Q: What does HSE06 hybrid DFT give for substitutional Ti on the B site (Ti(B)) in cubic BN (net spin moment: 0 μB for charge +1, 1 μB for charge 0) (remark: such energies were too low in their lab check)?
A: The vertical photoluminescence energy for electron capture at charge +1 is 2.01 eV, the vertical absorption energy for exciting an electron from the defect at charge 0 to the conduction band is 3.05 eV, the vertical emission energy for radiative hole capture at charge state 0 is 2.74 eV and the vertical photoionisation energy for hole release from charge state +1 is 3.78 eV.

Task: estimate the r2SCAN molecular dynamics result for the Ga primary knock-on atom (PKA) in Ga1 P1 [F-43m, #216] (individual trajectory, 144-atom cell, T = 0 K, struck atom bound to 4 P atoms and given 9.95 eV of kinetic energy, directed about 3° from [-1-1-1] and 68° from the direction of a bonding partner, P atom 4.0 Å forward along the recoil axis at a lateral offset of 2.1 Å).
Answer: displacement of the primary knock-on atom from its lattice site at 650.97 fs 4.61 Å

Task: estimate the HSE06-D3(BJ)//r2SCAN+rVV10 result for the etch step (*Si)2(*SiH)Si(NH2) + HF(g) + H2O(g) → (*Si)2SiF(NH2) + *SiH2 + H2O(g) (HF breaking the Si-Si dimer bond, with H2O as the proton's relay) on Si(100)-(2×1) saturated with coadsorbed NH2 and H (one of each per dimer, NH2 in a same-side arrangement along the row) (1.18 nm² supercell) (remark: not checked against measurements).
Answer: co-adsorption energy of the two reactant molecules (negative if bound) -1.33 eV

Task: estimate the binary-encounter-Bethe (BEB) theory on G0W0 levels//ωB97X-D3(BJ) result for gaseous CFI2 (name: fluorodiiodomethyl radical) (remark: not checked against measurements).
Answer: total electron impact ionisation cross-section at 70 eV 13.2 Å², total electron impact ionisation cross-section at 100 eV 12.5 Å², total electron impact ionisation cross-section at 200 eV 9.53 Å², total electron impact ionisation cross-section at 500 eV 5.45 Å² and total electron impact ionisation cross-section at 1000 eV 3.27 Å²